{"compound": "Si-O scission by HF with H₃PO₄ (aqueous, SiO₂ modeled as the cluster Si(OH)₂F-OSi(OH)₃)", "system": "microsolvated by 3 additional H2O, c(preassociated etchant) = 1 mol/L, associative path", "method": "PBE0-D3(BJ)/SMD//B3LYP-D4", "remark": "this method missed its lab check", "Gibbs free energy of the reactant complex relative to the separated reactants at 25 °C [kJ mol⁻¹]": 8.5, "free energy of TS1 (Si–F formation with H transfer) relative to the isolated reactants at 25 °C [kJ mol⁻¹]": 40.3, "Gibbs free energy at 25 °C of adduct intermediate Int1 referenced to the infinitely separated reactants [kJ mol⁻¹]": 20.9, "Gibbs energy ΔG of transition state 2 (transfer of hydrogen) relative to the infinitely separated reactants at 25 °C [kJ mol⁻¹]": 40.2, "ΔG(IM2) relative to isolated reactants (adduct, T = 25 °C) [kJ mol⁻¹]": 37.4, "ΔGPC relative to isolated reactants (T = 25 °C) [kJ mol⁻¹]": 5.8}
{"compound": "the aqueous cleavage of the In-As bond of In(OH)2(H2O)-AsH2 (a cluster model of InAs) by OH⁻", "system": "3 further explicit waters, etchant at 1 mol/L, hydrolysis", "method": "ωB97M-V/SMD//B3LYP-D4", "remark": "this method missed its lab check; includes the metal's uptake of water; the metal may hold too few waters", "Gibbs free energy of the reactant complex relative to the separated reactants at 25 °C [kJ mol⁻¹]": -35.9, "Gibbs energy of the intermediate relative to the separated reactants (with the bond broken and no new group other than water on the metal, 25 °C) [kJ/mol]": 61.5, "Gibbs energy ΔG of transition state 2 (transfer of hydrogen) relative to the infinitely separated reactants at 25 °C [kJ mol⁻¹]": 74.5, "ΔGPC relative to isolated reactants (T = 25 °C) [kJ mol⁻¹]": 9.3}
{"compound": "the aqueous oxidation of the Ga-N bond of GaCl2(H2O)-NH2 (a cluster model of GaN) by H2O2", "system": "3 further explicit waters, etchant at 1 mol/L, multistep oxidation", "method": "PBE0-D3(BJ)/SMD//B3LYP-D4", "remark": "this method missed its lab check; includes the metal's uptake of water; the metal may hold too few waters", "Gibbs free energy of the reactant complex relative to the separated reactants at 25 °C [kJ mol⁻¹]": 11.8, "Gibbs free energy of the first transition state (Ga-O bond formation and 3 H transfers) relative to the separated reactants at 25 °C [kJ mol⁻¹]": 58.7, "Gibbs energy with respect to the infinitely separated reactants of the intermediate with the bond intact and a new group other than water coordinated to the metal at 25 °C [kJ mol⁻¹]": 21.2, "Gibbs energy of the second transition state relative to the separated reactants (Ga-O forms, N-O forms, Ga-N breaks and O-O breaks, 25 °C) [kJ/mol]": 158.3, "ΔGPC relative to isolated reactants (T = 25 °C) [kJ mol⁻¹]": -83.8}
{"compound": "Si–N bond cleavage in Si(NH₂)₂F-NHSiH₃ (silicon nitride cluster model) via acid hydrolysis with aqueous H₃O⁺", "system": "no further explicit waters, etchant at 1 mol/L, associative path", "method": "ωB97M-V/SMD//B3LYP-D4", "remark": "this method missed its lab check; with so few waters the separated reactants lie too high, so the etchant seems too reactive", "Gibbs free energy of the reactant complex relative to the separated reactants at 25 °C [kJ mol⁻¹]": -66.9, "free energy of TS1 (Si–O formation with H transfer) relative to the isolated reactants at 25 °C [kJ mol⁻¹]": -4.1, "Gibbs free energy at 25 °C of adduct intermediate Int1 referenced to the infinitely separated reactants [kJ mol⁻¹]": -133.9, "Gibbs energy ΔG of transition state 2 (transfer of hydrogen) relative to the infinitely separated reactants at 25 °C [kJ mol⁻¹]": -1.5, "ΔG(IM2) relative to isolated reactants (adduct, T = 25 °C) [kJ mol⁻¹]": -112.8, "Gibbs energy ΔG of the Si–N bond-breaking transition state TS3 at 25 °C referenced to infinitely separated reactants [kJ mol⁻¹]": -82.7}
{"compound": "cleavage of the Zn–O bond of the Zn(OH)(H₂O)₂–OZn(OH)(H₂O)₂ cluster by H₂SO₄ in aqueous solution (model of In, Ga, Zn or Sn oxide, e.g. IGZO or ITO)", "system": "reactants plus 3 explicit H2O, preformed etchant complex conc. 1 M, incoming group attaches to the metal first", "method": "r²SCAN-D4/SMD//B3LYP-D4", "remark": "this method missed its lab check; includes the metal's uptake of water; the metal may hold too few waters; forms with a further bridge, which can be much lower, were left out", "Gibbs free energy of the reactant complex relative to the separated reactants at 25 °C [kJ mol⁻¹]": -109.6, "Gibbs free energy of the first transition state (Zn-O bond formation) relative to the separated reactants at 25 °C [kJ mol⁻¹]": -101.5, "Gibbs energy with respect to the infinitely separated reactants of the intermediate with the bond intact and a new group other than water coordinated to the metal at 25 °C [kJ mol⁻¹]": -117.2, "Gibbs free energy of TS2 (Zn–O bond cleavage with H transfer) relative to the separated reactants at 25 °C [kJ mol⁻¹]": -83.3, "ΔGPC relative to isolated reactants (T = 25 °C) [kJ mol⁻¹]": -97.2}
{"compound": "aqueous cleavage of the Si-Si bond of SiH3-SiH3 (a cluster model of silicon) by water (helped by F⁻)", "system": "direct mechanism with no adduct intermediate, 3 additional explicit waters, etchant concentration 1 mol/L", "method": "DLPNO-CCSD(T)/CBS//B3LYP-D4 plus ωB97M-V/SMD solvation", "remark": "this method missed its lab check", "Gibbs free energy of the reactant complex relative to the separated reactants at 25 °C [kJ mol⁻¹]": 31.3, "free energy at 25 °C of the bond-cleaved intermediate with a new group on the centre, relative to the isolated reactants [kJ mol⁻¹]": 95.7, "ΔG‡ of TS2 (3 H transfers) measured from the separated reactants at 25 °C [kJ mol⁻¹]": 103.0, "ΔGPC relative to isolated reactants (T = 25 °C) [kJ mol⁻¹]": -48.5}
{"compound": "the aqueous cleavage of the Si-H bond of Si(GeH3)(OH)2-H (a cluster model of SiGe) by HF", "system": "3 further explicit waters, etchant at 1 mol/L, associative path", "method": "ωB97M-V/SMD//B3LYP-D4", "remark": "this method missed its lab check", "Gibbs free energy of the reactant complex relative to the separated reactants at 25 °C [kJ mol⁻¹]": 19.5, "Gibbs free energy of the first transition state (Si-F bond formation and 2 H transfers) relative to the separated reactants at 25 °C [kJ mol⁻¹]": 50.7, "ΔG(INT) vs. separated reactants (adduct, 25 °C) [kJ mol⁻¹]": 46.5, "ΔG(TS2, Si–H cleavage + H transfer) vs. separated reactants at 25 °C [kJ mol⁻¹]": 68.7, "ΔGPC relative to isolated reactants (T = 25 °C) [kJ mol⁻¹]": -91.3}
{"compound": "Si-O scission by OH⁻ (aqueous, HSQ cluster model SiH₂(OH)-OSiH₃)", "system": "1 M etchant, 3 more waters treated explicitly, associative channel", "method": "PBE0-D3(BJ)/SMD//B3LYP-D4", "remark": "this method missed its lab check", "Gibbs free energy of the reactant complex relative to the separated reactants at 25 °C [kJ mol⁻¹]": -15.2, "Gibbs free energy of the first transition state (Si-O bond formation and 2 H transfers) relative to the separated reactants at 25 °C [kJ mol⁻¹]": 33.5, "ΔG(INT) vs. separated reactants (adduct, 25 °C) [kJ mol⁻¹]": 10.0, "ΔG_TS2 relative to the free reactants (Si-O breaking, T = 25 °C) [kJ mol⁻¹]": 20.0, "ΔGPC relative to isolated reactants (T = 25 °C) [kJ mol⁻¹]": -18.0}
{"compound": "the aqueous cleavage of the Si-O bond of Si(CH3)3-OSi(OH)3 (a cluster model of a silylated oxide or low-k film) by two HF", "system": "3 further explicit waters, etchant at 1 mol/L, its parts already together, direct path with no adduct", "method": "ωB97M-V/SMD//B3LYP-D4", "remark": "this method missed its lab check", "Gibbs free energy of the reactant complex relative to the separated reactants at 25 °C [kJ mol⁻¹]": 30.5, "ΔG(25 °C) for separated reactants → TS (Si–O cleavage with Si–F formation and 5 H transfers) [kJ mol⁻¹]": 90.9, "ΔGPC relative to isolated reactants (T = 25 °C) [kJ mol⁻¹]": 12.0}
{"compound": "the aqueous cleavage of the Si-N bond of Si(OH)3-NHSi(CH3)3 (a cluster model of SiCN) by HF2⁻", "system": "3 further explicit waters, etchant at 1 mol/L, associative path", "method": "PBE0-D3(BJ)/SMD//B3LYP-D4", "remark": "this method missed its lab check", "Gibbs free energy of the reactant complex relative to the separated reactants at 25 °C [kJ mol⁻¹]": 10.9, "Gibbs free energy of the first transition state (Si-F bond formation) relative to the separated reactants at 25 °C [kJ mol⁻¹]": 49.2, "ΔG(INT) vs. separated reactants (adduct, 25 °C) [kJ mol⁻¹]": 2.2, "ΔG_TS2 relative to the free reactants (Si-N breaking, T = 25 °C) [kJ mol⁻¹]": 10.1, "ΔGPC relative to isolated reactants (T = 25 °C) [kJ mol⁻¹]": -28.8}
{"compound": "cleavage of the Si–H bond in the Si(OSiH₃)₂(SiH₃)–H cluster model of native silicon oxide by HF₂⁻ in aqueous solution", "system": "1 M etchant, 3 more waters treated explicitly, associative channel", "method": "ωB97M-V/SMD//B3LYP-D4", "remark": "this method missed its lab check", "Gibbs free energy of the reactant complex relative to the separated reactants at 25 °C [kJ mol⁻¹]": 32.8, "free energy of TS1 (Si–O formation with H transfer) relative to the isolated reactants at 25 °C [kJ mol⁻¹]": 81.2, "Gibbs free energy at 25 °C of adduct intermediate Int1 referenced to the infinitely separated reactants [kJ mol⁻¹]": 71.4, "Gibbs energy of the second transition state relative to the separated reactants (Si-F forms, Si-O breaks and H transfer, 25 °C) [kJ/mol]": 94.7, "ΔG(IM2) relative to isolated reactants (adduct, T = 25 °C) [kJ mol⁻¹]": 31.1, "Gibbs energy of the third transition state relative to the separated reactants (Si-H breaks and H transfer, 25 °C) [kJ/mol]": 58.4}
{"compound": "Si–C cleavage reaction of SiF₃-CH(SiH₃)₂ (a cluster modeling SiC or SiCO) with HF in water", "system": "1 M etchant, 3 more waters treated explicitly, associative channel", "method": "PBE0-D3(BJ)/SMD//B3LYP-D4", "remark": "this method missed its lab check", "Gibbs free energy of the reactant complex relative to the separated reactants at 25 °C [kJ mol⁻¹]": 30.3, "free energy of TS1 (Si–F formation with H transfer) relative to the isolated reactants at 25 °C [kJ mol⁻¹]": 34.8, "ΔG(INT) vs. separated reactants (adduct, 25 °C) [kJ mol⁻¹]": 11.2, "Gibbs energy of the second transition state relative to the separated reactants (Si-O forms, Si-C breaks and 2 H transfers, 25 °C) [kJ/mol]": 148.3, "ΔGPC relative to isolated reactants (T = 25 °C) [kJ mol⁻¹]": -55.7}
{"compound": "breaking of the silicon-silicon bond in Si(SiH₃)(OH)₂-SiH₃ (a molecular model of silicon) by HCl under aqueous conditions", "system": "3 extra explicit H2O, [preassociated etchant] = 1 M, direct route, no adduct", "method": "DLPNO-CCSD(T)/CBS//B3LYP-D4 plus ωB97M-V/SMD solvation", "remark": "this method missed its lab check", "Gibbs free energy of the reactant complex relative to the separated reactants at 25 °C [kJ mol⁻¹]": 8.4, "activation free energy with respect to the isolated reactants at 25 °C (Si–Si scission with Si–Cl formation and 3 H transfers) [kJ mol⁻¹]": 115.4, "ΔGPC relative to isolated reactants (T = 25 °C) [kJ mol⁻¹]": -79.4}
{"compound": "water-induced Si–O bond scission in aqueous Si(OH)₃-OSiF₃ (a molecular model of SiO₂)", "system": "pure water, 3 explicit water molecules added, via the associative pathway", "method": "PBE0-D3(BJ)/SMD//B3LYP-D4", "remark": "this method missed its lab check", "Gibbs free energy of the reactant complex relative to the separated reactants at 25 °C [kJ mol⁻¹]": 3.3, "Gibbs free energy of the first transition state (Si-O bond formation) relative to the separated reactants at 25 °C [kJ mol⁻¹]": 44.3, "Gibbs free energy at 25 °C of adduct intermediate Int1 referenced to the infinitely separated reactants [kJ mol⁻¹]": 31.6, "ΔG(IM2) relative to isolated reactants (adduct, T = 25 °C) [kJ mol⁻¹]": 48.9, "Gibbs energy ΔG of the Si–O bond-breaking transition state TS3 at 25 °C referenced to infinitely separated reactants [kJ mol⁻¹]": 73.1, "ΔGPC relative to isolated reactants (T = 25 °C) [kJ mol⁻¹]": 16.2}
{"compound": "aqueous cleavage of the Si-O bond of Si(OSiH3)2(SiH3)-OSiH3 (a cluster model of silicon's native oxide) by HF", "system": "1 M etchant, 3 more waters treated explicitly, associative channel", "method": "ωB97M-V/C-PCM//B3LYP-D4", "remark": "this method missed its lab check", "Gibbs free energy of the reactant complex relative to the separated reactants at 25 °C [kJ mol⁻¹]": 40.7, "Gibbs free energy of the first transition state (Si-F bond formation and 2 H transfers) relative to the separated reactants at 25 °C [kJ mol⁻¹]": 71.7, "ΔG(INT) vs. separated reactants (adduct, 25 °C) [kJ mol⁻¹]": 63.3, "Gibbs free energy of TS2 (Si–O bond cleavage with H transfer) relative to the separated reactants at 25 °C [kJ mol⁻¹]": 64.8, "ΔGPC relative to isolated reactants (T = 25 °C) [kJ mol⁻¹]": 33.2}
{"compound": "aqueous hydrolysis of the silicon model compound SiH₂(OH)-SiH₂OH at the Si-Si bond", "system": "pure water, 3 explicit water molecules added, via the associative pathway", "method": "LC-ωPBE-D3(BJ)/SMD//B3LYP-D4", "remark": "this method missed its lab check", "Gibbs free energy of the reactant complex relative to the separated reactants at 25 °C [kJ mol⁻¹]": 8.2, "Gibbs free energy at 25 °C of adduct intermediate Int1 referenced to the infinitely separated reactants [kJ mol⁻¹]": 91.7, "Gibbs free energy of TS2 (Si–Si bond cleavage) relative to the separated reactants at 25 °C [kJ mol⁻¹]": 122.5, "Gibbs free energy of the second intermediate (bond cleaved, new group on the central atom) relative to the separated reactants at 25 °C [kJ mol⁻¹]": 89.8, "G_rel of the 3rd TS (3 H transfers, T = 25 °C, separated reactants as reference) [kJ mol⁻¹]": 86.3, "ΔGPC relative to isolated reactants (T = 25 °C) [kJ mol⁻¹]": -91.7}
{"compound": "OH⁻-mediated Si–N bond breaking in the Si(OH)₃-NHSiH₃ cluster model of silicon nitride in water", "system": "1 M etchant, 3 more waters treated explicitly, associative channel", "method": "ωB97M-V/SMD//B3LYP-D4", "remark": "this method missed its lab check", "Gibbs free energy of the reactant complex relative to the separated reactants at 25 °C [kJ mol⁻¹]": -10.8, "Gibbs free energy of the first transition state (Si-O bond formation) relative to the separated reactants at 25 °C [kJ mol⁻¹]": 35.6, "Gibbs free energy at 25 °C of adduct intermediate Int1 referenced to the infinitely separated reactants [kJ mol⁻¹]": 10.3, "Gibbs energy ΔG of transition state 2 (transfer of hydrogen) relative to the infinitely separated reactants at 25 °C [kJ mol⁻¹]": 46.2, "ΔG(IM2) relative to isolated reactants (adduct, T = 25 °C) [kJ mol⁻¹]": 31.2, "Gibbs energy ΔG of the Si–N bond-breaking transition state TS3 at 25 °C referenced to infinitely separated reactants [kJ mol⁻¹]": 32.9}
{"compound": "HF attack on a Ga(OH)₂(H₂O)-PH₂ cluster representing GaP with Ga–P bond rupture in aqueous medium", "system": "6 additional explicit waters, etchant concentration 1 mol/L, via initial coordination of the entering group to the metal", "method": "r²SCAN-D4/SMD//B3LYP-D4", "remark": "this method missed its lab check; includes the metal's uptake of water; the metal may hold too few waters", "Gibbs free energy of the reactant complex relative to the separated reactants at 25 °C [kJ mol⁻¹]": -29.6, "Gibbs free energy of the first transition state (Ga-F bond formation) relative to the separated reactants at 25 °C [kJ mol⁻¹]": -1.6, "ΔG(INT1) at 25 °C relative to separated reactants (scissile bond intact, incoming non-water ligand coordinated to the metal) [kJ mol⁻¹]": -37.6, "ΔG‡ of TS2 (2 H transfers) measured from the separated reactants at 25 °C [kJ mol⁻¹]": 20.2, "G(INT2) − G(separated reactants) at 25 °C (bond intact, new non-aqua ligand on the metal) [kJ mol⁻¹]": -24.0, "ΔGPC relative to isolated reactants (T = 25 °C) [kJ mol⁻¹]": -36.4}
{"compound": "aqueous cleavage of the B-O bond of [BF3-OH]⁻ by HF with H3O⁺", "system": "3 extra explicit H2O, [preassociated etchant] = 1 M, direct route, no adduct", "method": "ωB97M-V/C-PCM//B3LYP-D4", "remark": "this method missed its lab check", "Gibbs free energy of the reactant complex relative to the separated reactants at 25 °C [kJ mol⁻¹]": -8.6, "free energy of activation (ΔG‡) measured from the separate reactants for B-O bond rupture accompanied by B-F bond formation and hydrogen transfer at 25 °C [kJ mol⁻¹]": 55.0, "ΔGPC relative to isolated reactants (T = 25 °C) [kJ mol⁻¹]": -36.1}
{"compound": "aqueous cleavage of the Si-O bond of Si(C3H7)(OH)2-OSiH3 (a cluster model of a low-k film or a silane's monolayer) by HF with H3O⁺", "system": "microsolvated by 3 additional H2O, c(preassociated etchant) = 1 mol/L, associative path", "method": "PBE0-D3(BJ)/SMD//B3LYP-D4", "remark": "this method missed its lab check", "Gibbs free energy of the reactant complex relative to the separated reactants at 25 °C [kJ mol⁻¹]": 15.9, "Gibbs free energy of the first transition state (Si-F bond formation and 3 H transfers) relative to the separated reactants at 25 °C [kJ mol⁻¹]": 71.5, "Gibbs free energy at 25 °C of adduct intermediate Int1 referenced to the infinitely separated reactants [kJ mol⁻¹]": 34.3, "ΔG‡ of TS2 (2 H transfers) measured from the separated reactants at 25 °C [kJ mol⁻¹]": 56.8, "ΔG(IM2) relative to isolated reactants (adduct, T = 25 °C) [kJ mol⁻¹]": 56.9, "ΔGPC relative to isolated reactants (T = 25 °C) [kJ mol⁻¹]": 3.7}
{"compound": "aqueous cleavage of the Si-O bond of Si(OSi(OH)3)2(OH)-OSi(OH)3 (a cluster model of SiO2) by HF2⁻", "system": "1 M etchant, 3 more waters treated explicitly, associative channel", "method": "LC-ωPBE-D3(BJ)/SMD//B3LYP-D4", "remark": "this method missed its lab check", "Gibbs free energy of the reactant complex relative to the separated reactants at 25 °C [kJ mol⁻¹]": -4.9, "free energy of TS1 (Si–F formation with H transfer) relative to the isolated reactants at 25 °C [kJ mol⁻¹]": 47.5, "ΔG(INT) vs. separated reactants (adduct, 25 °C) [kJ mol⁻¹]": 31.2, "Gibbs free energy of TS2 (Si–O bond cleavage with H transfer) relative to the separated reactants at 25 °C [kJ mol⁻¹]": 40.3, "ΔGPC relative to isolated reactants (T = 25 °C) [kJ mol⁻¹]": 8.2}
{"compound": "aqueous cleavage of the Si-O bond of Si(CH=CH2)(OH)2-OSiH3 (a cluster model of a low-k film or a silane's monolayer) by water", "system": "pure water, 3 explicit water molecules added, via the associative pathway", "method": "ωB97M-V/SMD//B3LYP-D4", "remark": "this method missed its lab check", "Gibbs free energy of the reactant complex relative to the separated reactants at 25 °C [kJ mol⁻¹]": 11.7, "ΔG(INT) vs. separated reactants (adduct, 25 °C) [kJ mol⁻¹]": 99.1, "ΔGPC relative to isolated reactants (T = 25 °C) [kJ mol⁻¹]": 24.7}
{"compound": "the aqueous cleavage of the Si-Si bond of Si(OH)-Si at a corner of a ten-atom cage cut from silicon and capped with H, as on a (111) face (a cluster model of silicon) by HF2⁻", "system": "3 further explicit waters, etchant at 1 mol/L, associative path", "method": "ωB97M-V/C-PCM//B3LYP-D4", "remark": "this method missed its lab check", "Gibbs free energy of the reactant complex relative to the separated reactants at 25 °C [kJ mol⁻¹]": 22.1, "Gibbs free energy of the first transition state (Si-F bond formation) relative to the separated reactants at 25 °C [kJ mol⁻¹]": 57.9, "Gibbs free energy at 25 °C of adduct intermediate Int1 referenced to the infinitely separated reactants [kJ mol⁻¹]": 40.3, "Gibbs free energy of the second intermediate (bond cleaved, new group on the central atom) relative to the separated reactants at 25 °C [kJ mol⁻¹]": 49.0, "G_rel of the 3rd TS (2 H transfers, T = 25 °C, separated reactants as reference) [kJ mol⁻¹]": 75.1, "ΔGPC relative to isolated reactants (T = 25 °C) [kJ mol⁻¹]": -51.9}
{"compound": "aqueous cleavage of the Ge-N bond of Ge(OH)3-NHGeH3 (a cluster model of germanium oxynitride) by acid hydrolysis with H3O⁺", "system": "1 M etchant, 3 more waters treated explicitly, associative channel", "method": "ωB97M-V/C-PCM//B3LYP-D4", "remark": "this method missed its lab check", "Gibbs free energy of the reactant complex relative to the separated reactants at 25 °C [kJ mol⁻¹]": -0.6, "Gibbs free energy of the first transition state (Ge-O bond formation) relative to the separated reactants at 25 °C [kJ mol⁻¹]": 5.2, "Gibbs free energy at 25 °C of adduct intermediate Int1 referenced to the infinitely separated reactants [kJ mol⁻¹]": -11.9, "ΔG(IM2) relative to isolated reactants (adduct, T = 25 °C) [kJ mol⁻¹]": 12.9, "free energy of TS3 with respect to the isolated reactants at 25 °C for Ge–N bond cleavage with 2 hydrogen transfers [kJ mol⁻¹]": 42.6, "ΔGPC relative to isolated reactants (T = 25 °C) [kJ mol⁻¹]": -37.0}
{"compound": "the aqueous cleavage of the Si-N bond of Si(NHSiH3)2F-NHSiH3 (a cluster model of silicon nitride) by water (helped by H2SO4)", "system": "3 further explicit waters, etchant at 1 mol/L, its parts already together, associative path", "method": "ωB97M-V/SMD//B3LYP-D4", "remark": "this method missed its lab check", "Gibbs free energy of the reactant complex relative to the separated reactants at 25 °C [kJ mol⁻¹]": 32.8, "Gibbs free energy at 25 °C of adduct intermediate Int1 referenced to the infinitely separated reactants [kJ mol⁻¹]": 4.2, "Gibbs energy ΔG of transition state 2 (transfer of hydrogen) relative to the infinitely separated reactants at 25 °C [kJ mol⁻¹]": 19.3, "ΔG(IM2) relative to isolated reactants (adduct, T = 25 °C) [kJ mol⁻¹]": 9.4, "ΔG(isolated reactants → TS3) at 25 °C with the Si-O bond forming in TS3 [kJ mol⁻¹]": 29.3, "Gibbs free energy change for forming the third intermediate (adduct) from the isolated reactants at 25 °C [kJ mol⁻¹]": -7.0}
{"compound": "[PH(O)₂-F]⁻ + OH⁻ reaction (P–F bond cleavage, aqueous)", "system": "direct mechanism with no adduct intermediate, 3 additional explicit waters, etchant concentration 1 mol/L", "method": "LC-ωPBE-D3(BJ)/SMD//B3LYP-D4", "remark": "this method missed its lab check; continuum solvation is poor at so high a charge", "Gibbs free energy of the reactant complex relative to the separated reactants at 25 °C [kJ mol⁻¹]": 34.7, "ΔGTS vs. isolated reactants (P–O formation + P–F scission, T = 25 °C) [kJ mol⁻¹]": 87.2, "ΔGPC relative to isolated reactants (T = 25 °C) [kJ mol⁻¹]": -39.3}
{"compound": "Si-N bond-breaking reaction in wet etching of silicon nitride by aqueous HF plus H₃O⁺ (cluster model Si(NH₂)₃-NHSi(OH)₃)", "system": "microsolvated by 3 additional H2O, c(preassociated etchant) = 1 mol/L, associative path", "method": "PBE0-D3(BJ)/SMD//B3LYP-D4", "remark": "this method missed its lab check", "Gibbs free energy of the reactant complex relative to the separated reactants at 25 °C [kJ mol⁻¹]": -38.9, "Gibbs free energy of the first transition state (Si-F bond formation) relative to the separated reactants at 25 °C [kJ mol⁻¹]": -23.0, "Gibbs free energy at 25 °C of adduct intermediate Int1 referenced to the infinitely separated reactants [kJ mol⁻¹]": -116.5, "Gibbs energy of the Si–O bond-forming transition state (TS2) at 25 °C measured from the reactants at infinite separation [kJ mol⁻¹]": -60.8, "ΔG(IM2) relative to isolated reactants (adduct, T = 25 °C) [kJ mol⁻¹]": -74.7, "Gibbs free energy change for forming the third intermediate (adduct) from the isolated reactants at 25 °C [kJ mol⁻¹]": -91.4}
{"compound": "aqueous cleavage of the Si-O bond of Si(CH=CH2)(OH)2-OSiH3 (a cluster model of a low-k film or a silane's monolayer) by acid hydrolysis with H3O⁺", "system": "1 M etchant, 3 more waters treated explicitly, associative channel", "method": "ωB97M-V/C-PCM//B3LYP-D4", "remark": "this method missed its lab check; probably too high, as the hydronium must stay beside the bond", "Gibbs free energy of the reactant complex relative to the separated reactants at 25 °C [kJ mol⁻¹]": 34.3, "Gibbs free energy of the first transition state (Si-O bond formation and 2 H transfers) relative to the separated reactants at 25 °C [kJ mol⁻¹]": 87.3, "ΔG(INT) vs. separated reactants (adduct, 25 °C) [kJ mol⁻¹]": 80.5, "ΔGPC relative to isolated reactants (T = 25 °C) [kJ mol⁻¹]": 46.9}
{"compound": "HF-aided breaking of the Si-Si bond by H2O under aqueous conditions in silicon modeled as the cluster SiH(SiH₃)₂-SiH₃", "system": "direct mechanism with no adduct intermediate, 3 additional explicit waters, etchant concentration 1 mol/L", "method": "DLPNO-CCSD(T)/CBS//B3LYP-D4 plus ωB97M-V/SMD solvation", "remark": "this method missed its lab check", "Gibbs free energy of the reactant complex relative to the separated reactants at 25 °C [kJ mol⁻¹]": 32.8, "activation free energy with respect to the isolated reactants at 25 °C (Si–Si scission with Si–O formation and 5 H transfers) [kJ mol⁻¹]": 175.3, "ΔGPC relative to isolated reactants (T = 25 °C) [kJ mol⁻¹]": -15.6}
{"compound": "the aqueous cleavage of the Si-O bond of Si(OH)2F-OSi(OH)3 (a cluster model of SiO2) by water (helped by H3PO4)", "system": "3 further explicit waters, etchant at 1 mol/L, associative path", "method": "ωB97M-V/SMD//B3LYP-D4", "remark": "this method missed its lab check", "Gibbs free energy of the reactant complex relative to the separated reactants at 25 °C [kJ mol⁻¹]": 22.2, "Gibbs free energy of the first transition state (Si-O bond formation) relative to the separated reactants at 25 °C [kJ mol⁻¹]": 46.6, "Gibbs free energy at 25 °C of adduct intermediate Int1 referenced to the infinitely separated reactants [kJ mol⁻¹]": 39.3, "ΔG(IM2) relative to isolated reactants (adduct, T = 25 °C) [kJ mol⁻¹]": 49.4, "ΔGPC relative to isolated reactants (T = 25 °C) [kJ mol⁻¹]": 21.1}
{"compound": "SiH(GeH₃)(SiH₃)-SiH₃ + H₂O₂ reaction in water (Si-Si bond oxidation, SiGe cluster model)", "system": "3 additional explicit water molecules, 1 M etchant, stepwise oxidation", "method": "PBE0-D3(BJ)/SMD//B3LYP-D4", "remark": "this method missed its lab check", "Gibbs free energy of the reactant complex relative to the separated reactants at 25 °C [kJ mol⁻¹]": 27.1, "Gibbs free energy of the first transition state (Si-O bond formation and 2 H transfers) relative to the separated reactants at 25 °C [kJ mol⁻¹]": 100.6, "Gibbs free energy of the intermediate (bond intact) relative to the separated reactants at 25 °C [kJ mol⁻¹]": 99.5, "Gibbs free energy of TS2 (Si–O formation, Si–Si and O–O cleavage, H transfer) relative to the separated reactants at 25 °C [kJ mol⁻¹]": 119.9, "ΔGPC relative to isolated reactants (T = 25 °C) [kJ mol⁻¹]": -426.0}
{"compound": "the aqueous cleavage of the Si-O bond of Si(OH)3-OAl(OH)3⁻ (a cluster model of a silicate of Al) by H3PO4", "system": "3 further explicit waters, etchant at 1 mol/L, associative path", "method": "PBE0-D3(BJ)/SMD//B3LYP-D4", "remark": "this method missed its lab check; includes the metal's uptake of water; the metal may hold too few waters; forms with a further bridge, which can be much lower, were left out", "Gibbs free energy of the reactant complex relative to the separated reactants at 25 °C [kJ mol⁻¹]": -29.2, "Gibbs free energy of the first transition state (Si-O bond formation) relative to the separated reactants at 25 °C [kJ mol⁻¹]": 49.5, "Gibbs free energy at 25 °C of adduct intermediate Int1 referenced to the infinitely separated reactants [kJ mol⁻¹]": 34.8, "Gibbs energy ΔG of transition state 2 (transfer of hydrogen) relative to the infinitely separated reactants at 25 °C [kJ mol⁻¹]": 40.7, "ΔG(IM2) relative to isolated reactants (adduct, T = 25 °C) [kJ mol⁻¹]": 35.8, "Gibbs energy ΔG of the Si–O bond-breaking transition state TS3 at 25 °C referenced to infinitely separated reactants [kJ mol⁻¹]": 50.9}